Computed values

## CoNi3GeSi3 [Pm]
r2SCAN+rVV10 results
density of states within about 0.2 eV of the Fermi level: 0.274 states/eV per atom

## Co3ZnF8 [P2/m], +3% uniaxial strain along [010], other dimensions held
PBEsol results
magnetic moment: 0.75 μB per atom

## RhNiAl2 [P4/mmm], +2.4% uniaxial strain along [001]
PW91 results
volume: 13.0 Å³ per atom

## ordered ZnSe0.5Te0.5 [P3m1], +3% uniaxial strain along [0001], other dimensions held
LDA results
energy relative to the unstrained cell: 7.992 meV/atom
uniaxial stress, positive in tension: 3.394 GPa

## Cd2Sn2SeTe3 [P4/mmm]
MACE-MPA-0 (machine-learned potential) results
formation energy: -0.34 eV per atom

## sodium selenide [P63/mmc]
PBE results
calculated smallest direct gap: 1.098 eV

## Fe3NiO4 [Pmmm], -2% biaxial strain in the (001) plane
PBEsol results
remark: doubtful
density of states within about 0.2 eV of the Fermi level: 0.806 states/eV per atom
spin polarisation near the Fermi level: -69.56 %
energy relative to the unstrained cell: 3.777 meV/atom

## Nd2TiAlO6 [P4/mmm]
PBE results
remark: not the ground state
density: 6.639 g/cm³
mean distance to the nearest neighbour: 2.064 Å
lattice constant a: 3.868 Å
lattice constant c: 7.679 Å
mean distance from the Nd site to its 12 nearest neighbours: 2.729 Å